Calculated properties

r2SCAN+rVV10 predicts that CrI3(0001) with a Ti3Al(0001) overlayer has a shortest interfacial contact distance of 2.78 Å and an interfacial dipole shift of -1.05 eV.

r2SCAN+rVV10 gives P63mc CdS(11-20) on P42/mnm MgH2(110) an ideal work of separation (W_sep) of 0.480 J m⁻², a shortest interfacial contact distance of 1.88 Å and an interfacial dipole shift of 0.274 eV.

r2SCAN+rVV10 with HSE06 band edges gives HfSSe on PtTe2 (remark: unreliable, as it has next to no gap) a conduction band offset of the top layer with respect to the bottom layer of -0.633 eV.

r2SCAN+rVV10 predicts that Cmcm LaRh(010) on Fm-3m NaCl(100), fit 2 (remark: this method failed a lab check: work of separation) has an ideal work of separation (W_sep) of 0.299 J m⁻².

r2SCAN meta-GGA gives B8 C4 Sc1 Ti3 V4 W4 (space group Pmm2) a r²SCAN work of adhesion Wad with MgO(001) of 2.05 J m⁻² and a wetting ratio on MgO(001) (r2SCAN) of 0.60.

r2SCAN+rVV10 predicts that Nb(110) with an Ag(110) overlayer has an ideal work of separation (W_sep) of 2.87 J m⁻², a shortest interfacial contact distance of 2.73 Å and a contact potential Vc of -0.494 eV.

r2SCAN+rVV10 predicts that Os(0001) deposited on Ti-ended PbTiO3(100) (remark: this method failed a lab check: a work of adhesion's change between two substrates) has a separation work of 1.92 J m⁻², an adhesion work (no more than twice the surface energy of the metal) of 1.92 J m⁻² and an equilibrium contact angle of 118 degrees.

r2SCAN+rVV10 gives Mg3 S4 (space group P-3m1) (partner: Ag(001)) an interfacial adhesion work W_adh with Ag(001) at the r²SCAN+rVV10 level of 0.79 J m⁻², a r2SCAN+rVV10 wetting ratio with Ag(001) of 0.31 and a r2SCAN+rVV10 interfacial energy with Ag(001) of 1.04 J m⁻².